First-principles data

Formula & System & Functional & Remark & Eth (thermochemical, 0 K) [eV] \\
\hline
gas-phase dissociative ionization e⁻ + HfCl4(OMe2) → HfCl3(OMe2) + Cl⁺ + 2 e⁻ & - & ωB97M-V//ωB97X-D3(BJ) & not checked against measurements & 18.11 \\
the gas-phase dissociative electron attachment e⁻ + Pt(acac)2 → Pt(acac)⁻ + acac & acac: acetylacetonato & r2SCAN-D4//ωB97X-D3(BJ) & not checked against measurements & 3.70 \\
gas-phase dissociative electron attachment e⁻ + GaMe2(OMe) → GaMe(OMe)⁻ + CH3 & - & PBE0-D3(BJ)//ωB97X-D3(BJ) & not checked against measurements & 1.73 \\
gas-phase electron-impact dissociative ionization CHF2 + e⁻ → H⁺ + CF2 + 2e⁻ & - & PBE0-D3(BJ)//ωB97X-D3(BJ) & not checked against measurements & 16.54 \\
gas-phase dissociative electron attachment e⁻ + Si(nPr)Cl → Si(nPr)⁻ + Cl & - & r2SCAN-D4//ωB97X-D3(BJ) & not checked against measurements & 3.43 \\
gas-phase dissociative electron attachment e⁻ + ZrF4(NCMe) → ZrF4⁻ + MeCN & NCMe: acetonitrile & r2SCAN-D4//ωB97X-D3(BJ) & not checked against measurements & 0.18 \\
the gas-phase dissociative electron attachment e⁻ + Ti(NEtMe)3 → Ti(NEtMe)2 + NEtMe⁻ & - & PBE0-D3(BJ)//ωB97X-D3(BJ) & not checked against measurements & 2.88 \\
electron-impact ion-pair formation from gas-phase ZrCl3(OCH2CF3) giving rearranged ZrCl2(OCH2CF3)⁺ and Cl⁻ & - & PBE0-D3(BJ)//ωB97X-D3(BJ) & not checked against measurements & 8.28 \\
gas-phase dissociative ionization e⁻ + AlMe(PH3) → AlMe + PH3⁺ + 2 e⁻ & - & CCSD(T)//ωB97X-D3(BJ) & not checked against measurements & 9.90 \\
gas-phase DEA channel WCl5(SH) + e⁻ → WCl5⁻ + SH & - & PBE0-D3(BJ)//ωB97X-D3(BJ) & not checked against measurements & -1.86 \\
gas-phase electron-impact dissociative ionization CuF(NH2) + e⁻ → F⁺ + Cu(NH2) + 2e⁻ & - & B2GP-PLYP-D3(BJ)//ωB97X-D3(BJ) & not checked against measurements; the double hybrid and the other functionals disagree & 20.78 \\
CuCl⁺ + CuCl + 2e⁻ product channel of electron collisions with (CuCl)2 in the gas phase & - & CCSD(T)//ωB97X-D3(BJ) & not checked against measurements & 12.47 \\
reaction WOBr3(g) + e⁻ → WBr3⁺(g) + O⁻(g) + e⁻ & - & CCSD(T)//ωB97X-D3(BJ) & not checked against measurements; some of this molecule's thresholds have a large triples correction; a ground state's spin is unsure & 13.69 \\
the gas-phase dissociative electron attachment e⁻ + ZrF3(NH2) → ZrF2(NH2)⁻ + F & - & CCSD(T)//ωB97X-D3(BJ) & not checked against measurements & 5.94 \\
the gas-phase dissociative electron attachment e⁻ + ZnEt(OH) → Zn(OH) + C2H5⁻ & - & CCSD(T)//ωB97X-D3(BJ) & not checked against measurements & 3.34 \\
reaction SbS2(g) + e⁻ → SbS⁺(g) + S⁻(g) + e⁻ & - & r2SCAN-D4//ωB97X-D3(BJ) & not checked against measurements & 8.40 \\
gas-phase dissociative ionization e⁻ + HNMe2 → CH2NHMe + H⁺ + 2 e⁻ & parent molecule: dimethylamine & CCSD(T)//ωB97X-D3(BJ) & - & 17.52 \\
gas-phase dissociative electron attachment e⁻ + CH2=C=CH2 → CH2C≡CH + H⁻ & parent molecule: allene & B2GP-PLYP-D3(BJ)//ωB97X-D3(BJ) & not checked against measurements & 3.26 \\
electron-induced dipolar dissociation of gaseous B2(OH)4 into HOBB(OH)2⁺ and OH⁻ & parent molecule: tetrahydroxydiboron & PBE0-D3(BJ)//ωB97X-D3(BJ) & not checked against measurements; a structure keeps a stray imaginary mode & 10.82 \\
the gas-phase dissociative ionization e⁻ + AlMe(CF3) → AlMe + CF3⁺ + 2 e⁻ & - & r2SCAN-D4//ωB97X-D3(BJ) & not checked against measurements & 11.09 \\
e + MgI2 → I + MgI+ + 2e (dissociative ionization, gas phase) & - & r2SCAN-D4//ωB97X-D3(BJ) & not checked against measurements & 10.86 \\
gas-phase dissociative electron attachment e⁻ + HfCl(OMe)2 → Hf(OMe)2⁻ + Cl & - & B2GP-PLYP-D3(BJ)//ωB97X-D3(BJ) & not checked against measurements & 4.98 \\
gas-phase dissociative ionization e⁻ + GeMe2(OMe) → GeMe2⁺ + OCH3 + 2 e⁻ & - & B2GP-PLYP-D3(BJ)//ωB97X-D3(BJ) & not checked against measurements & 10.54 \\
Cl-loss channel forming Al(SiCl3)Cl⁻ in DEA to gaseous Al(SiCl3)Cl2 & - & ωB97M-V//ωB97X-D3(BJ) & not checked against measurements & 2.16 \\